## (0001) face of 4H-SiC with each surface silicon capped by a single OH group, band of the umbrella of CH3 bonded to N (mixed with the antisymmetric deformation of CH3 bonded to N; 6 modes per cell) at the reacting site after the step O-H* + Hf(NMe2)4 → O-Hf(NMe2)3* + HNMe2, A_cell = 1.0 nm²
rev-vdW-DF2 results
remark: an idealized termination; the product may have lower forms
intensity-weighted centroid of the harmonic frequencies: 1402 cm^-1

## clean InP(110), C atom (bonded to H and 2 C) of intact adsorbed hexafluoroacetylacetone (enol), at a coverage of 0.68/nm²
HSE06 ΔSCF on r2SCAN+rVV10 geometries results
remark: not checked against measurements
C 1s CLS (ref. C bonded to H and 2 C in Hhfac gas): -2.76 eV

## inward transport of atomic phosphorus at the silicon-terminated (111) facet of TiSi2 in the C54 structure, cell axes ordered a < b < c, 1.5 P/nm², surface → subsurface (0–2.15 Å), most stable sites
RPBE + harmonic transition-state theory on rescaled rev-vdW-DF2 geometries and vibrations results
remark: not checked against measurements; the clean surface is partly reconstructed; the saddle leads to a state with a displaced host atom
log10 k (k in s⁻¹) at 200 °C: -17.9
log10 k (k in s⁻¹) at 300 °C: -12.6
log10 k (k in s⁻¹) at 400 °C: -8.9

## SiO2 on Si(111), O vacancy (charge 0; 1.0 Å into the amorphous SiO2 from the interface; nearest its centre are Si at 1.2 Å, Si at 1.4 Å and O at 2.2 Å) in a stack
PBEsol on HSE06 geometries results
remark: atoms' shifts narrowly missed their lab check; one small model of the interface
mean initial-state Si 2p core-level shift (CLS) in binding energy due to the defect for 2 atoms at 3.9 Å from its centre: -0.01 eV
initial-state contribution to the defect-induced Si 2p binding-energy shift of an atom 4.0 Å from the defect's center: -0.01 eV

## C (Fd-3m), interstitial C next to interstitial H, net spin 1 μB at charge 0 and 0 μB at charge -1
r2SCAN + one-dimensional multiphonon theory with HSE06 coupling results
remark: other routes probably dominate; such values missed their lab check badly, and real capture can be far faster
direct multiphonon electron capture cross-section at 300 K, charge state 0: 2.3e-20 cm²

## MoSi2(110) surface step SiCl3N(CH3)2(a) → SiCl2N(CH3)2(a) + Cl(a) (tetragonal phase, Mo/Si-terminated)
harmonic transition-state theory on r2SCAN+rVV10//rev-vdW-DF2 results
remark: the same calculation in rev-vdW-DF2 missed its lab check on barriers; no saddle was found on the path
base-10 logarithm of the forward reaction rate constant in s⁻¹ at 200 °C: 13.0
base-10 logarithm of the forward reaction rate constant in s⁻¹ at 300 °C: 13.1
base-10 logarithm of the forward reaction rate constant in s⁻¹ at 400 °C: 13.1
log10 of the backward rate constant in site⁻¹ s⁻¹ at 300 °C and unit coverages: 5.7
log10 of the reactive uptake coefficient per gas-surface collision at T = 300 °C: 0.0

## orthorhombic iridium monosilicide (Pnma), Pt_Si
PBEsol on r2SCAN geometries results
remark: not checked against measurements
Pt impurity formation energy, referenced to bulk Pt and bulk Si: 3.00 eV

## transition state of the gas-phase oxidative addition Rh(hfac)(CO) + CH4 → RhH(hfac)(CH3)(CO), singlet path, step 2 of 2; hfac: hexafluoroacetylacetonate
ωB97X-D3(BJ) results
absolute frequency of the imaginary mode: 615 cm^-1
net Hirshfeld charge on the first reactant moiety: 0.02 e

## VN (P-6m2), Ge on V's site
DFT (r2SCAN) results
remark: not checked against measurements
Ge impurity formation energy, referenced to bulk Ge and bulk V: 5.88 eV

## C on O's site near the interface of amorphous SiO2 on amorphous InGaZnO4, 5.4 Å into the amorphous InGaZnO4 from interface 1
TASK results
remark: one site in one model; a metastable level in HSE06; the glass itself may hold the carrier; includes a wider rearrangement of the stack; an unsure charge correction; its depth differs with its charge; the same calculation in HSE06 missed its lab check
E(+4/+3) − EV, with EV of amorphous InGaZnO4: 2.44 eV

## free-standing (100) slab of antipolar orthorhombic (Pbca) Hf0.5Zr0.5O2 with 6 cation layers, indexed on a 10.0 × 5.2 × 5.1 Å cell, Hf and Zr in alternate planes, with 1 × (3 O replaced by 2 N) on each face per 27 Å² cell
r2SCAN+rVV10 results
remark: not checked against measurements
average bond distance in metal layer 1 counting from the face with the higher vacuum energy: 2.076 Å
average bond distance in metal layer 2 counting from the face with the higher vacuum energy: 2.122 Å
average bond distance in metal layer 3 counting from the face with the higher vacuum energy: 2.140 Å
average bond distance in metal layer 4 counting from the face with the higher vacuum energy: 2.140 Å
average bond distance in metal layer 5 counting from the face with the higher vacuum energy: 2.156 Å
average bond distance in metal layer 6 counting from the face with the higher vacuum energy: 2.042 Å

## cubic lanthanum(III) oxide (Ia-3), S_O
r2SCAN with HSE06 band edges results
remark: r2SCAN misplaces the host's 4f levels; the host's gap may be too narrow
(+2/0) transition level above the valence band: 1.70 eV
(+2/0) transition level below the conduction band: 3.22 eV

## OH-terminated α-cristobalite SiO2(101) bearing 4.9 single Si–OH groups per square nanometer, Cl atom (bonded to Al; accepting 2 H bonds from O) of intact adsorbed AlEt2Cl, at a coverage of 0.61/nm²
r2SCAN+rVV10 results
bond length d(Cl-Al): 2.22 Å
shortest H-bond length H···A (accepted from O): 2.24 Å
z coordinate relative to the highest non-hydrogen atom of the slab without adsorbate: 1.9 Å

## pseudomorphic Al0.25Ga0.75N on GaN(0001), Ga atom (bonded to 3 N at 1.87 Å; 2.4 Å from the defect's centre; 4.3 Å into the Al0.25Ga0.75N from the interface at the Ga face (0001) of GaN) at an N vacancy (charge +3; 3.5 Å into the Al0.25Ga0.75N from the interface at the Ga face (0001) of GaN) in a stack
PBEsol ΔSCF on HSE06 geometries results
remark: atoms' shifts narrowly missed their lab check; one small model of the interface; the alloy is an ordered stand-in; a final state kept from drawing electrons into an empty level; includes this model's interface dipole
Ga 2p core-level shift relative to the mean binding energy inside defect-free GaN: 1.78 eV
initial-state (IS) core-level shift ΔEIS of Ga 2p, with the mean binding energy inside the defect-free GaN taken as zero: 2.00 eV
final-state contribution to the Ga 2p binding-energy shift relative to the mean line inside defect-free GaN: -0.22 eV

## thermal ALD of NiSi on Ni/Si-terminated NiSi(010) (axes b < a < c) from Ni(CH2CHCH2)Cp, then SiH3CH3, doses: 10 Pa for 2 s then 100 Pa for 10 s, with 5 s purges
a mean-field microkinetic model on optB88-vdW//rev-vdW-DF2 (worse than guessing on published processes) results
remark: this model missed its lab check; growth from the precursor alone may be false; the precursor already loosens a ligand as it lands; the model has no sink for the precursor's carbon, so any that stays limits growth; saturation is unsure, as dense layers rebuild the surface; unlimited, CVD-like growth from an endless supply of gas, off the film's composition, with solid C favoured
net growth per cycle (GPC) of Ni at 300 °C: 0.15 atoms/nm²
net growth per cycle (GPC) of Si at 300 °C: 0.31 atoms/nm²

## bare GaAs(110) surface, reaction PH3(g) → PH2* + H* (dissociative adsorption; PH2 goes to the Ga atom and H to the P atom) at two bonded surface atoms (bare Ga and bare P), lateral cell area of 1.35 nm²
RPBE//r2SCAN+rVV10 results
remark: not checked against measurements
ΔE_ads before reaction (negative if bound): -0.21 eV
reaction energy with the separated reactants as the zero of energy, to the product: -0.31 eV